Task: estimate the r²SCAN result for a substitutional boron impurity at the silicon site adjacent to a missing nitrogen atom in sinoite (Si2N2O) (charge 0) (remark: such values missed their lab check).
Answer: initial-state N 1s binding-energy shift from the perfect crystal (mean over 2 atoms 2.8 Å from the defect's centre) 0.15 eV, initial-state Si 2p binding-energy shift from the perfect crystal (one atom 2.9 Å from the defect's centre) 0.11 eV, initial-state Si 2p binding-energy shift from the perfect crystal (one atom 3.3 Å from the defect's centre) 0.03 eV, initial-state O 1s binding-energy shift from the perfect crystal (one atom 3.4 Å from the defect's centre) 0.03 eV, initial-state Si 2p binding-energy shift from the perfect crystal (one atom 3.4 Å from the defect's centre) 0.21 eV and initial-state Si 2p binding-energy shift from the perfect crystal (one atom 3.5 Å from the defect's centre) -0.09 eV

Task: estimate the r²SCAN result for a hydrogen interstitial defect in c-BN (charge +1) (remark: such values missed their lab check).
Answer: initial-state N 1s binding-energy shift from the perfect crystal (one atom 1.0 Å from the defect's centre) 1.53 eV, initial-state N 1s binding-energy shift from the perfect crystal (one atom 1.7 Å from the defect's centre) 1.40 eV, initial-state N 1s binding-energy shift from the perfect crystal (mean over 2 atoms 2.3 Å from the defect's centre, the lower in value of 2 sorts there) 0.72 eV, initial-state N 1s binding-energy shift from the perfect crystal (mean over 2 atoms 2.3 Å from the defect's centre, the higher in value of 2 sorts there) 1.19 eV and initial-state N 1s binding-energy shift from the perfect crystal (mean over 2 atoms 2.7 Å from the defect's centre) 0.68 eV

Q: What does r²SCAN give for a nitrogen self-interstitial in w-AlN (charge +3) (remark: such values missed their lab check)?
A: The initial-state N 1s binding-energy shift from the perfect crystal (one atom 4.4 Å from the defect's centre) is 2.04 eV.

Q: What does r²SCAN give for a hydrogen interstitial defect adjacent to an oxygen interstitial defect in β-Si3N4 (charge +1) (remark: such values missed their lab check)?
A: The initial-state N 1s binding-energy shift from the perfect crystal (one atom 3.0 Å from the defect's centre) is 0.47 eV, the initial-state N 1s binding-energy shift from the perfect crystal (one atom 3.1 Å from the defect's centre) is 0.46 eV, the initial-state N 1s binding-energy shift from the perfect crystal (one atom 3.2 Å from the defect's centre) is 0.71 eV, the initial-state N 1s binding-energy shift from the perfect crystal (one atom 3.9 Å from the defect's centre) is 0.75 eV, the initial-state N 1s binding-energy shift from the perfect crystal (one atom 4.2 Å from the defect's centre) is 0.72 eV and the initial-state N 1s binding-energy shift from the perfect crystal (one atom 4.4 Å from the defect's centre) is 0.72 eV.

Task: estimate the r²SCAN result for a missing nitrogen atom in alpha-GaN (charge +3) (remark: such values missed their lab check).
Answer: initial-state N 1s binding-energy shift from the perfect crystal (mean over 3 atoms 3.2 Å from the defect's centre, the lower in value of 2 sorts there) 1.34 eV and initial-state N 1s binding-energy shift from the perfect crystal (mean over 9 atoms 3.2 Å from the defect's centre, the higher in value of 2 sorts there) 1.42 eV